First-principles data

C_i near the interface of nitrided SiO2 with polar-face 4H-SiC, 5.6 Å into the amorphous SiO2 from interface 2, the C face, (000-1), of 4H-SiC against nitrided SiO2, bonded to 2 O + 1 Si at charge +2, bonded to 1 O + 2 Si at charge -2 by TASK (remark: one site in one model; includes a wider rearrangement of the stack; its rebonding leaves an atom further out short of a bond; involves a charge that breaks a bond of the interface's own; the defect moves or rebonds away from this site; not converged with the cell's size; the same calculation in HSE06 missed its lab check) -> transition level above valence band of 4H-SiC (0/-1) 1.21 eV